Relaxed structures from a DFT study of Cl on O's site next to a vacancy of Al in Al2O3 (R-3c)

They can include metastable forms and reference structures, such as a clean host or a free molecule. Learned potentials proposed many of the starting structures, and made any amorphous part.

A periodic cell (Al75ClO113, charge -1, net moment 1 μB), relaxed in DD-r2SCAN (32.2% exact exchange):
189
Lattice="4.7188 10.8976 -4.2966 7.0782 -9.5354 -4.2966 -11.797 -1.3622 -4.2966" pbc="T T T"
O -0.718 -1.461 -11.816
O 1.629 0.119 -11.829
O -0.917 1.369 -11.825
Al 0.005 0.015 -10.974
Al -0.008 -2.708 -10.513
Al -2.359 1.372 -10.5
Al 2.411 1.404 -10.422
O -1.626 -5.325 -9.697
O -3.811 -4.061 -9.714
O 0.922 -4.068 -9.68
O -1.631 -2.828 -9.667
O 3.086 -2.844 -9.666
O 0.728 -1.253 -9.67
O 5.447 -1.262 -9.67
O -3.993 -1.246 -9.673
O -1.445 0.001 -9.673
O 3.284 -0.026 -9.665
O 0.725 1.241 -9.666
O 5.45 1.239 -9.661
O -3.993 1.254 -9.666
O -1.645 2.823 -9.653
O -3.807 4.086 -9.663
O -1.619 5.325 -9.674
O 0.852 4.07 -9.561
O 3.118 2.709 -9.503
Al 0.018 -5.397 -8.88
Al -4.709 -5.401 -8.804
Al -2.357 -1.363 -8.833
Al 2.362 -1.37 -8.83
Al 7.082 -1.364 -8.833
Al -4.714 2.725 -8.83
Al 0.008 2.73 -8.809
Al 4.724 2.715 -8.791
Al -2.34 6.785 -8.849
Al 2.364 4.087 -8.529
Al -4.794 -8.142 -8.404
Al -4.716 -0.008 -8.356
Al 0.005 0.007 -8.357
Al 9.44 0.002 -8.355
Al -2.347 4.082 -8.357
Al -4.707 8.152 -8.359
Al -2.382 -4.094 -8.326
Al 2.354 -4.091 -8.348
Al 4.722 -0.006 -8.347
O -0.908 -9.604 -7.551
O -3.38 -5.317 -7.572
O -3.168 -8.473 -7.54
O -5.451 -6.71 -7.528
O 1.389 -5.467 -7.527
O -5.504 -4.163 -7.536
O -0.719 -4.184 -7.513
O 3.984 -4.201 -7.516
O -3.079 -2.587 -7.524
O 1.634 -2.617 -7.519
O 6.349 -2.612 -7.528
O -5.628 -1.375 -7.527
O -0.909 -1.352 -7.521
O 3.804 -1.374 -7.521
O 8.527 -1.353 -7.529
O -3.083 -0.101 -7.52
O 1.643 -0.112 -7.521
O 6.364 -0.11 -7.521
O 4.035 1.432 -7.456
O -5.442 1.468 -7.519
O -0.729 1.462 -7.514
O 8.715 1.477 -7.521
O -3.281 2.724 -7.512
O 1.432 2.72 -7.489
O 6.182 2.724 -7.515
O -5.448 3.975 -7.505
O -0.756 3.964 -7.469
O 4.009 3.961 -7.486
O 8.715 3.985 -7.52
O -3.084 5.549 -7.518
O -7.801 5.568 -7.519
O 1.641 5.573 -7.488
O -5.63 6.814 -7.519
O -0.915 6.801 -7.516
O -3.081 8.044 -7.519
Cl -1.131 -6.845 -7.44
Al -7.055 -6.791 -6.669
Al 2.326 -6.809 -6.681
Al -4.717 -2.768 -6.693
Al -0.004 -2.706 -6.678
Al 4.722 -2.726 -6.682
Al 9.428 -2.717 -6.678
Al -7.087 1.356 -6.729
Al -2.357 1.364 -6.683
Al 2.364 1.38 -6.696
Al 7.08 1.365 -6.678
Al 0.017 5.435 -6.694
Al 4.699 5.444 -6.689
Al -4.713 5.45 -6.685
Al -2.355 9.507 -6.675
Al 2.352 -9.542 -6.204
Al -4.566 -5.531 -6.216
Al 4.707 -5.444 -6.21
Al -7.062 -1.397 -6.239
Al -2.362 -1.364 -6.212
Al 2.361 -1.355 -6.207
Al 7.075 -1.354 -6.219
Al -9.441 2.721 -6.207
Al -4.723 2.717 -6.208
Al 0.009 2.727 -6.209
Al 4.714 2.732 -6.199
Al -2.353 6.797 -6.213
Al 2.357 6.803 -6.2
Al 7.075 6.802 -6.202
Al -0.051 -5.379 -6.074
O 3.071 -8.062 -5.376
O 0.91 -6.803 -5.365
O 5.612 -6.817 -5.385
O 3.07 -5.552 -5.375
O 7.803 -5.573 -5.359
O -8.711 -3.988 -5.37
O -3.994 -3.968 -5.362
O 5.439 -3.976 -5.379
O 0.745 -3.936 -5.353
O -6.166 -2.73 -5.368
O -1.438 -2.702 -5.357
O 3.271 -2.721 -5.371
O -8.703 -1.505 -5.392
O -3.989 -1.481 -5.374
O 0.725 -1.458 -5.37
O 5.432 -1.462 -5.394
O -6.319 0.07 -5.404
O -1.644 0.11 -5.369
O 3.077 0.107 -5.367
O -8.527 1.294 -5.423
O -3.809 1.358 -5.369
O 0.909 1.36 -5.361
O 5.643 1.368 -5.36
O -6.372 2.594 -5.369
O -1.642 2.608 -5.36
O 3.083 2.611 -5.353
O -4.009 4.19 -5.361
O 0.716 4.197 -5.353
O 5.448 4.198 -5.356
O -1.452 5.447 -5.361
O 3.277 5.452 -5.352
O 0.721 6.703 -5.36
O 5.449 6.7 -5.355
O 3.076 8.293 -5.359
O 0.912 9.54 -5.371
O -1.56 -5.455 -5.192
Al -9.433 -0.066 -4.587
Al 4.72 0 -4.552
Al 4.699 -8.178 -4.533
Al -2.366 -4.07 -4.496
Al 2.369 -4.077 -4.521
Al -4.677 -0.03 -4.536
Al -0.006 0.006 -4.539
Al -2.362 4.085 -4.536
Al 2.355 4.088 -4.539
Al 4.716 8.173 -4.537
Al -7.017 1.197 -4.152
Al 2.356 -6.803 -4.054
Al -4.72 -2.743 -4.068
Al 4.709 -2.723 -4.063
Al -2.363 1.37 -4.059
Al 2.356 1.357 -4.07
Al -0.003 5.45 -4.062
Al 4.718 5.454 -4.062
Al -0.002 -2.712 -4.044
O 1.628 -5.333 -3.22
O 3.795 -4.089 -3.224
O -0.897 -4.031 -3.152
O -3.089 -2.819 -3.213
O 1.639 -2.829 -3.216
O -5.437 -1.262 -3.226
O 3.985 -1.251 -3.234
O -0.725 -1.239 -3.216
O -3.27 0.001 -3.222
O 1.443 0 -3.22
O -5.445 1.232 -3.234
O 4.001 1.239 -3.237
O -0.731 1.255 -3.227
O -3.103 2.836 -3.222
O 1.635 2.832 -3.226
O -0.922 4.085 -3.22
O 3.803 4.087 -3.223
O 1.633 5.334 -3.22
Al -2.363 -1.364 -2.379
Al 2.358 -1.368 -2.392
Al 0.002 2.722 -2.404
Al -0.009 -0.005 -1.918
O 0.915 -1.364 -1.075
O -1.642 -0.106 -1.075
O 0.711 1.462 -1.097

A periodic cell (Al75ClO113, charge -2), relaxed in DD-r2SCAN (32.2% exact exchange):
189
Lattice="4.7188 10.8976 -4.2966 7.0782 -9.5354 -4.2966 -11.797 -1.3622 -4.2966" pbc="T T T"
O -0.719 -1.47 -11.817
O 1.674 0.078 -11.75
O -0.928 1.361 -11.782
Al 0.003 0.02 -10.994
Al 0.001 -2.713 -10.512
Al -2.352 1.366 -10.505
Al 2.353 1.371 -10.497
O -3.798 -4.06 -9.652
O 0.913 -4.079 -9.669
O -1.634 -2.817 -9.669
O 3.072 -2.821 -9.689
O -4.004 -1.251 -9.667
O 0.717 -1.253 -9.665
O 5.442 -1.247 -9.671
O -1.451 0 -9.659
O 3.283 0.007 -9.657
O -4.002 1.248 -9.657
O 5.447 1.253 -9.665
O 3.09 2.834 -9.652
O -3.81 4.088 -9.656
O -1.64 5.344 -9.655
O -1.612 -5.294 -9.647
O 0.722 1.251 -9.649
O -1.643 2.838 -9.649
O 0.917 4.089 -9.648
O -3.914 -6.807 -9.485
Al -4.726 -5.427 -8.791
Al 0.013 -5.437 -8.817
Al -2.366 -1.352 -8.834
Al 2.358 -1.36 -8.842
Al 7.08 -1.362 -8.832
Al -4.719 2.725 -8.826
Al -0.006 2.726 -8.825
Al 4.725 2.723 -8.831
Al -2.361 6.813 -8.832
Al -4.711 -8.168 -8.534
Al 2.354 -4.083 -8.359
Al -4.721 0.01 -8.354
Al -0.007 -0.002 -8.362
Al 4.719 -0.008 -8.355
Al 9.44 0.009 -8.367
Al -2.361 4.087 -8.354
Al 2.359 4.09 -8.358
Al -4.725 8.179 -8.356
Al -2.358 -4.072 -8.341
O -0.897 -9.532 -7.512
O -3.067 -8.292 -7.484
O -5.434 -6.682 -7.483
O -0.728 -6.694 -7.516
O 1.44 -5.451 -7.521
O -5.449 -4.179 -7.509
O -0.715 -4.19 -7.515
O 3.934 -4.161 -7.534
O -3.089 -2.602 -7.517
O 1.624 -2.613 -7.529
O 6.357 -2.583 -7.523
O -5.63 -1.36 -7.519
O -0.918 -1.368 -7.529
O 3.807 -1.374 -7.525
O 8.526 -1.347 -7.517
O -3.093 -0.107 -7.528
O 1.642 -0.122 -7.537
O 6.351 -0.1 -7.517
O -5.459 1.476 -7.518
O -0.726 1.472 -7.522
O 3.995 1.468 -7.521
O 8.706 1.463 -7.511
O -3.281 2.722 -7.515
O 1.446 2.726 -7.521
O 6.157 2.723 -7.513
O -5.449 3.978 -7.516
O -0.725 3.975 -7.519
O 3.993 3.972 -7.508
O 8.678 3.964 -7.464
O -7.8 5.564 -7.518
O -3.089 5.562 -7.527
O 1.633 5.563 -7.52
O -5.633 6.806 -7.525
O -0.913 6.821 -7.528
O -3.08 8.064 -7.521
O -3.254 -5.389 -7.446
Al -7.06 -6.825 -6.692
Al -2.377 -6.812 -6.687
Al 2.392 -6.794 -6.673
Al 4.716 -2.766 -6.692
Al -4.723 -2.723 -6.673
Al -0.004 -2.722 -6.681
Al 9.437 -2.698 -6.68
Al -7.107 1.369 -6.681
Al -2.359 1.356 -6.664
Al 2.347 1.357 -6.722
Al 7.081 1.364 -6.681
Al 4.725 5.447 -6.685
Al -4.717 5.451 -6.681
Al -0.01 5.452 -6.676
Al -2.359 9.539 -6.68
Al 2.368 -9.535 -6.208
Al -4.722 -5.456 -6.198
Al 0 -5.457 -6.204
Al 4.879 -5.536 -6.221
Al -7.087 -1.364 -6.202
Al -2.367 -1.371 -6.217
Al 2.359 -1.39 -6.226
Al 7.074 -1.363 -6.212
Al -4.716 2.725 -6.199
Al -0.001 2.712 -6.189
Al 4.717 2.718 -6.209
Al -2.363 6.819 -6.217
Al 2.353 6.825 -6.218
Al 7.086 6.802 -6.214
Al -9.482 2.797 -6.076
O 3.074 -8.076 -5.355
O 0.912 -6.812 -5.366
O -1.629 -5.564 -5.358
O 3.099 -5.572 -5.375
O -8.713 -3.982 -5.372
O -4.006 -3.97 -5.358
O 0.73 -3.991 -5.371
O 5.443 -3.964 -5.36
O -6.168 -2.72 -5.371
O -1.452 -2.746 -5.392
O 3.27 -2.727 -5.366
O -8.701 -1.477 -5.358
O -4.004 -1.472 -5.373
O 0.722 -1.494 -5.387
O 5.448 -1.478 -5.371
O -6.357 0.115 -5.375
O -1.658 0.083 -5.419
O 3.124 0.072 -5.406
O 0.926 1.296 -5.425
O -8.517 1.377 -5.358
O -3.811 1.364 -5.374
O 5.63 1.359 -5.368
O -6.36 2.625 -5.373
O -1.634 2.61 -5.373
O 3.078 2.599 -5.374
O -3.997 4.202 -5.377
O 0.738 4.214 -5.4
O 5.435 4.193 -5.364
O -1.453 5.474 -5.417
O 3.284 5.466 -5.382
O 0.726 6.707 -5.371
O 5.445 6.698 -5.372
O 3.08 8.273 -5.365
O 0.909 9.529 -5.373
O 5.565 -6.814 -5.243
Al 2.386 4.134 -4.574
Al 4.723 8.191 -4.552
Al 4.729 -8.171 -4.515
Al -2.363 -4.089 -4.537
Al 2.381 -4.112 -4.55
Al -9.436 -0.004 -4.499
Al -4.712 0.01 -4.531
Al -0.051 -0.042 -4.515
Al 4.757 -0.026 -4.532
Al -2.343 4.117 -4.508
Al 2.407 1.194 -4.154
Al 2.374 -6.816 -4.062
Al 0.015 -2.756 -4.061
Al -4.718 -2.718 -4.056
Al 4.715 -2.738 -4.065
Al -7.075 1.369 -4.055
Al 4.72 5.458 -4.052
Al -2.322 1.37 -4.022
Al -0.017 5.442 -4.03
O 1.466 -0.069 -3.256
O -0.785 1.055 -3.269
O -1.016 4.229 -3.273
O 1.637 -5.352 -3.22
O -0.914 -4.108 -3.23
O 3.809 -4.099 -3.218
O 1.649 -2.864 -3.224
O -3.081 -2.833 -3.223
O -0.724 -1.351 -3.238
O -5.45 -1.251 -3.225
O 3.998 -1.261 -3.221
O -3.294 -0.012 -3.228
O 3.995 1.236 -3.235
O -5.442 1.263 -3.22
O -3.081 2.826 -3.223
O 3.773 4.087 -3.227
O 1.646 5.37 -3.216
Cl 1.281 2.725 -3.143
Al 2.339 -1.38 -2.374
Al -2.328 -1.349 -2.398
Al -0.005 0.138 -1.913
O 0.916 -1.358 -1.08
O -1.649 -0.127 -1.065
O 0.761 1.365 -0.91

A periodic cell (Al75ClO113), relaxed in r2SCAN:
189
Lattice="4.7594 10.9914 -4.332 7.1392 -9.6175 -4.332 -11.8986 -1.3739 -4.332" pbc="T T T"
O 1.644 0.137 -11.964
O -0.725 -1.486 -11.92
O -0.871 1.383 -11.943
Al -0.001 0.016 -11.09
Al 0.003 -2.734 -10.593
Al -2.38 1.386 -10.59
Al 2.372 1.393 -10.571
O -1.646 -2.836 -9.751
O 3.104 -2.849 -9.765
O -4.037 -1.257 -9.757
O 0.738 -1.247 -9.77
O -1.455 0.014 -9.76
O 3.296 0.008 -9.755
O -1.615 -5.322 -9.716
O -3.82 -4.094 -9.742
O 0.926 -4.108 -9.749
O 5.487 -1.263 -9.747
O -4.039 1.262 -9.742
O 0.733 1.267 -9.743
O 5.487 1.261 -9.738
O -1.65 2.86 -9.727
O 3.111 2.861 -9.737
O -3.843 4.125 -9.73
O 0.925 4.118 -9.729
O -1.657 5.391 -9.716
O -3.942 -6.847 -9.509
Al 0.028 -5.471 -8.883
Al -4.765 -5.421 -8.858
Al -2.385 -1.355 -8.921
Al 2.382 -1.375 -8.92
Al 7.14 -1.391 -8.907
Al -4.757 2.747 -8.896
Al -0.004 2.747 -8.891
Al 4.769 2.75 -8.9
Al -2.387 6.875 -8.898
Al -4.809 -8.111 -8.467
Al -2.368 -4.094 -8.394
Al 2.388 -4.12 -8.421
Al -4.764 0.011 -8.424
Al -0.005 -0.002 -8.435
Al 4.765 -0.007 -8.416
Al 9.521 -0.001 -8.432
Al -2.379 4.124 -8.402
Al 2.378 4.121 -8.419
Al -4.764 8.245 -8.436
O -0.899 -9.6 -7.568
O -3.112 -8.369 -7.593
O -0.734 -6.749 -7.576
O 1.459 -5.498 -7.579
O -5.498 -4.204 -7.569
O -0.716 -4.227 -7.573
O 3.985 -4.206 -7.592
O -3.121 -2.621 -7.583
O 1.643 -2.633 -7.597
O 6.419 -2.621 -7.583
O -5.689 -1.364 -7.58
O -0.925 -1.381 -7.608
O 3.839 -1.383 -7.59
O 8.603 -1.38 -7.587
O -3.12 -0.107 -7.604
O 1.648 -0.119 -7.594
O 6.414 -0.105 -7.581
O -5.51 1.489 -7.579
O -0.722 1.481 -7.578
O 4.024 1.485 -7.567
O 8.805 1.483 -7.578
O -3.308 2.745 -7.575
O 1.461 2.746 -7.567
O 6.212 2.745 -7.57
O -5.497 4.01 -7.57
O -0.719 4.007 -7.556
O -7.874 5.599 -7.578
O -3.117 5.613 -7.581
O 1.641 5.591 -7.559
O -5.686 6.873 -7.593
O -0.928 6.883 -7.579
O -3.119 8.142 -7.583
O -5.501 -6.708 -7.511
O -3.284 -5.423 -7.498
O 4.019 3.997 -7.549
O 8.781 4 -7.529
Al 2.364 1.361 -6.782
Al -7.145 -6.868 -6.717
Al -2.393 -6.857 -6.74
Al 2.42 -6.851 -6.724
Al 4.761 -2.79 -6.749
Al -4.768 -2.739 -6.73
Al -0.003 -2.745 -6.75
Al 9.521 -2.725 -6.726
Al -7.161 1.374 -6.737
Al -2.384 1.362 -6.731
Al 7.149 1.376 -6.744
Al -4.758 5.501 -6.732
Al -0.019 5.511 -6.731
Al 4.775 5.495 -6.749
Al -2.376 9.616 -6.731
Al 2.382 -9.615 -6.252
Al 4.922 -5.583 -6.261
Al -7.141 -1.378 -6.256
Al -2.396 -1.393 -6.281
Al 2.383 -1.412 -6.283
Al 7.136 -1.37 -6.266
Al -2.384 6.87 -6.257
Al 2.375 6.885 -6.277
Al 7.143 6.859 -6.262
Al -4.765 -5.489 -6.224
Al 0.006 -5.505 -6.245
Al -4.753 2.749 -6.242
Al -0.006 2.73 -6.228
Al 4.757 2.738 -6.244
Al -9.545 2.855 -6.079
O -1.679 0.072 -5.483
O 3.147 0.072 -5.458
O -1.448 5.502 -5.455
O 3.115 -8.149 -5.397
O 0.926 -6.873 -5.404
O -1.644 -5.617 -5.395
O 3.142 -5.627 -5.412
O -8.797 -4.008 -5.417
O -4.044 -4.003 -5.392
O 0.742 -4.028 -5.414
O 5.498 -4.001 -5.398
O -1.466 -2.771 -5.44
O 3.302 -2.754 -5.412
O -6.227 -2.744 -5.414
O -8.779 -1.48 -5.412
O -4.044 -1.489 -5.421
O 0.723 -1.512 -5.444
O 5.498 -1.493 -5.419
O -6.421 0.12 -5.416
O 0.934 1.332 -5.41
O -8.591 1.402 -5.4
O -3.847 1.369 -5.416
O 5.672 1.372 -5.407
O -1.65 2.616 -5.411
O -6.418 2.652 -5.417
O -4.027 4.235 -5.414
O 5.47 4.23 -5.393
O 3.331 5.542 -5.429
O 0.745 6.728 -5.4
O 5.496 6.76 -5.413
O 3.103 8.342 -5.412
O 0.918 9.604 -5.417
O 5.671 -6.873 -5.288
O 3.069 2.624 -5.344
O 0.769 4.165 -5.331
Al 2.457 4.229 -4.653
Al 4.789 -8.242 -4.574
Al 2.408 -4.154 -4.59
Al -2.384 -4.127 -4.583
Al -0.069 -0.056 -4.62
Al -4.757 0.001 -4.571
Al 4.801 -0.031 -4.579
Al 4.757 8.252 -4.585
Al -9.415 0.008 -4.516
Al -2.363 4.135 -4.54
Al 2.419 1.167 -4.192
Al 2.405 -6.882 -4.088
Al 0.015 -2.804 -4.107
Al 4.753 -2.762 -4.098
Al -4.77 -2.744 -4.09
Al -7.104 1.404 -4.076
Al -2.366 1.369 -4.066
Al 4.778 5.508 -4.078
Al -0.027 5.464 -4.047
O -0.927 -4.151 -3.262
O 1.658 -2.894 -3.251
O -0.749 -1.393 -3.261
O -5.502 -1.262 -3.25
O 4.034 -1.269 -3.254
O 1.466 -0.115 -3.31
O -3.328 -0.024 -3.255
O -0.809 1.007 -3.315
O -1.012 4.229 -3.288
O 1.659 -5.405 -3.243
O 3.839 -4.128 -3.237
O -3.121 -2.875 -3.249
O -5.479 1.275 -3.238
O 3.996 1.25 -3.248
O -3.098 2.839 -3.239
O 3.756 4.089 -3.248
O 1.652 5.308 -3.213
Cl 1.062 2.494 -2.729
Al -2.4 -1.389 -2.422
Al 2.382 -1.413 -2.412
Al -0.072 -0.074 -2.052
O 0.907 1.523 -1.329
O 0.911 -1.355 -1.101
O -1.642 -0.135 -1.084

A periodic cell (Al75ClO113, charge -1, net moment 1 μB), relaxed in r2SCAN:
189
Lattice="4.7594 10.9914 -4.332 7.1392 -9.6175 -4.332 -11.8986 -1.3739 -4.332" pbc="T T T"
O -0.727 -1.479 -11.913
O 1.643 0.066 -11.924
O -0.931 1.371 -11.919
Al 0.012 0.012 -11.071
Al -0.008 -2.731 -10.601
Al -2.378 1.379 -10.587
Al 2.406 1.454 -10.552
O -1.64 -5.369 -9.776
O -3.843 -4.101 -9.79
O 0.93 -4.101 -9.76
O -4.029 -1.257 -9.752
O -1.459 -0.001 -9.75
O 3.306 -0.009 -9.751
O -1.631 5.372 -9.754
O -1.647 -2.851 -9.747
O 3.111 -2.866 -9.747
O 0.73 -1.267 -9.746
O 5.49 -1.272 -9.748
O -4.027 1.264 -9.745
O 0.726 1.252 -9.747
O 5.498 1.252 -9.737
O -1.657 2.847 -9.734
O -3.838 4.12 -9.743
O 3.143 2.745 -9.584
O 0.861 4.111 -9.641
Al 0.02 -5.44 -8.958
Al -4.748 -5.466 -8.89
Al -2.379 -1.369 -8.907
Al 2.384 -1.37 -8.914
Al 7.14 -1.375 -8.908
Al -4.754 2.748 -8.905
Al 0.007 2.744 -8.885
Al 4.765 2.739 -8.867
Al -2.36 6.844 -8.92
Al 2.391 4.127 -8.587
Al -4.772 -8.232 -8.426
Al -2.392 -4.112 -8.406
Al 2.375 -4.121 -8.415
Al -4.759 -0.007 -8.422
Al 0.004 0.005 -8.426
Al 4.758 -0.001 -8.418
Al 9.519 0.004 -8.421
Al -2.369 4.115 -8.425
Al -4.746 8.216 -8.429
O -0.909 -9.69 -7.614
O -3.167 -8.555 -7.621
O -5.482 -6.767 -7.584
O 1.396 -5.515 -7.589
O -3.399 -5.347 -7.625
O -5.534 -4.206 -7.594
O -0.726 -4.218 -7.576
O 4.018 -4.237 -7.576
O -3.106 -2.608 -7.586
O 1.648 -2.639 -7.58
O 6.403 -2.636 -7.588
O -5.678 -1.387 -7.588
O -0.919 -1.364 -7.581
O 3.836 -1.383 -7.585
O 8.598 -1.366 -7.589
O -3.112 -0.102 -7.581
O 1.655 -0.112 -7.584
O 6.415 -0.112 -7.582
O -5.49 1.481 -7.58
O -0.736 1.475 -7.576
O 8.787 1.489 -7.583
O -3.31 2.747 -7.574
O 1.444 2.746 -7.554
O 6.234 2.749 -7.577
O -5.495 4.007 -7.566
O 8.792 4.02 -7.582
O -7.87 5.613 -7.582
O -3.109 5.594 -7.58
O 1.653 5.62 -7.551
O -5.68 6.864 -7.584
O -0.922 6.858 -7.577
O -3.104 8.108 -7.582
Cl -1.158 -6.896 -7.498
O 4.066 1.45 -7.521
O -0.758 4 -7.538
O 4.044 3.999 -7.548
Al -7.151 1.365 -6.785
Al 2.382 1.391 -6.754
Al -7.111 -6.854 -6.73
Al 2.345 -6.869 -6.739
Al -4.757 -2.783 -6.745
Al -0.002 -2.727 -6.734
Al 4.76 -2.749 -6.74
Al 9.509 -2.743 -6.74
Al -2.379 1.376 -6.739
Al 7.14 1.377 -6.737
Al -4.754 5.496 -6.743
Al 0.016 5.483 -6.748
Al 4.742 5.493 -6.744
Al -2.386 9.592 -6.73
Al 2.37 -9.623 -6.251
Al -4.623 -5.57 -6.262
Al 4.754 -5.497 -6.254
Al -7.131 -1.407 -6.283
Al -2.382 -1.374 -6.26
Al 2.381 -1.366 -6.26
Al 7.135 -1.366 -6.267
Al -9.517 2.739 -6.256
Al -4.766 2.74 -6.256
Al 0.008 2.75 -6.257
Al -2.374 6.857 -6.261
Al 7.139 6.86 -6.252
Al 4.753 2.756 -6.248
Al 2.377 6.862 -6.247
Al -0.054 -5.424 -6.12
O -8.593 1.305 -5.472
O 3.1 -8.129 -5.42
O 0.913 -6.861 -5.413
O 5.675 -6.871 -5.419
O 3.096 -5.6 -5.42
O 7.882 -5.617 -5.4
O -8.784 -4.024 -5.415
O -4.029 -4.003 -5.405
O 0.75 -3.97 -5.396
O 5.488 -4.011 -5.421
O -6.218 -2.754 -5.413
O -1.451 -2.726 -5.402
O 3.302 -2.744 -5.416
O -8.785 -1.513 -5.434
O -4.023 -1.493 -5.417
O 0.731 -1.471 -5.415
O 5.481 -1.478 -5.434
O -6.373 0.071 -5.45
O -1.659 0.113 -5.415
O 3.103 0.108 -5.413
O -3.843 1.371 -5.412
O 0.917 1.372 -5.408
O 5.69 1.38 -5.405
O -6.429 2.619 -5.408
O -1.657 2.633 -5.407
O 3.108 2.634 -5.398
O -4.045 4.227 -5.403
O 0.721 4.234 -5.399
O 5.495 4.233 -5.4
O -1.465 5.493 -5.404
O 3.304 5.498 -5.396
O 0.726 6.76 -5.404
O 5.497 6.755 -5.4
O 3.1 8.363 -5.402
O 0.918 9.622 -5.415
O -1.577 -5.501 -5.234
Al 4.753 -8.241 -4.573
Al 2.391 -4.112 -4.561
Al -9.538 -0.053 -4.598
Al -4.721 -0.029 -4.574
Al -0.006 0.007 -4.578
Al 4.759 -0.001 -4.589
Al -2.384 4.12 -4.572
Al 2.373 4.122 -4.577
Al 4.756 8.242 -4.579
Al -2.386 -4.102 -4.534
Al -7.089 1.203 -4.187
Al 2.38 -6.863 -4.086
Al -4.762 -2.764 -4.095
Al 0 -2.735 -4.074
Al 4.756 -2.748 -4.095
Al -2.384 1.382 -4.09
Al 2.374 1.369 -4.101
Al -0.004 5.495 -4.091
Al 4.759 5.499 -4.094
O 3.835 -4.126 -3.252
O -5.486 -1.273 -3.25
O 4.023 -1.266 -3.258
O 1.455 -0.004 -3.253
O -5.499 1.246 -3.26
O 4.035 1.248 -3.267
O -0.739 1.265 -3.256
O 1.647 2.857 -3.252
O 3.837 4.122 -3.251
O 1.645 -5.38 -3.247
O -0.905 -4.065 -3.178
O 1.657 -2.855 -3.244
O -3.116 -2.845 -3.239
O -0.734 -1.251 -3.245
O -3.302 0.002 -3.249
O -3.129 2.86 -3.247
O -0.928 4.119 -3.242
O 1.647 5.38 -3.247
Al -2.385 -1.374 -2.4
Al 2.378 -1.377 -2.412
Al 0 2.74 -2.41
Al -0.009 -0.01 -1.934
O 0.92 -1.385 -1.094
O -1.658 -0.109 -1.085
O 0.714 1.466 -1.119
